Simulation summary

formula  system  theory  remark  infrared intensity per cell for polarization perpendicular to the surface [km/mol]
alpha-cristobalite SiO₂ (101) surface carrying 4.9 × 10¹⁴ single silanols/cm²  band of the antisymmetric deformation of CH3 bonded to Si (6 modes per cell) at the reacting site before the step O-SiMe3* + Sn(NMe2)4 → O-Sn(NMe2)3* + SiMe3(NMe2) (earlier: SiMe3(NMe2) binds at O-H and loses NMe2 as HNMe2), simulation cell of 1.6 nm²  rev-vdW-DF2  not checked against measurements  9.2